Simulation summary

sigma-9 (114)[1-10] symmetric tilt grain boundary in bcc Mo containing In, solute concentration at the boundary of 1 atom/0.84 nm²
functional: PBEsol
remark: the same calculation in r2SCAN missed its lab check
solute binding energy at the most stable site relative to a substitutional site in bulk Mo, negative if bound: -1.41 eV